Calculated properties

| Crystal | Symmetry | Functional | Result |
|---|---|---|---|
| paraelectric LiNbO3 | R-3c | r2SCAN | CBM effective mass 0.65 m0 |
| K3PaV2O8 | C2/m | HSE06 | magnitude of the largest V magnetic moment within atomic spheres 0.66 Bohr magnetons |
| Bi<sub>3</sub>Ca<sub>6</sub>P | C2/m | r2SCAN + SOC | spin splitting of the valence band 0.00 meV; valence-band linear Rashba/Dresselhaus spin-splitting coefficient 0.00 eV Å; conduction-band spin splitting 0.00 meV; coefficient α of the linear-in-k spin splitting in the conduction band 0.00 eV Å |
| PdNiHf<sub>2</sub> | C2/m | r2SCAN | B<sub>0</sub> 160 GPa |
| Rh<sub>4</sub>SrSb<sub>12</sub> | Im-3 | r2SCAN | ħω_p (intraband, unscreened) 1.99 eV; lowest plasmon energy 15.79 eV; α<sub>s</sub> (opaque sample) 49 %; daylight transmission at 10 nm thickness 14 %; average interband contribution to Im(ε) in the 800–2500 nm range 13 |
| Y<sub>8</sub>As<sub>3</sub>NSe<sub>4</sub> | R-3m | r2SCAN | plasma energy ħω_p 3.41 eV; rms Fermi velocity ⟨v_F²⟩^(1/2) 5.74 ×10⁵ m/s; bulk resistivity × electron mean free path 25.6 ×10⁻¹⁶ Ω m²; lowest Drude plasma frequency 3.09 eV; plasma frequency along the direction where it is highest 3.56 eV; ρ × λ (best axis) 23.7 ×10⁻¹⁶ Ω m² |
| Zn<sub>4</sub>PdY | F-43m | r2SCAN | N_4d(E<sub>F</sub>) of Y in states/(eV·Y atom) 1.12; N_4d(E<sub>F</sub>) of Pd in states/(eV·Pd atom) 0.51; N_3d(E<sub>F</sub>) of Zn in states/(eV·Zn atom) 0.017 |
| C<sub>14</sub>H<sub>10</sub>N<sub>2</sub>Se | C2/c | r2SCAN+rVV10 | nearest-neighbour C–H distance 1.08 Å; nearest-neighbour C–N distance 1.31 Å; shortest C–C distance 1.39 Å; nearest-neighbour C–Se distance 1.88 Å |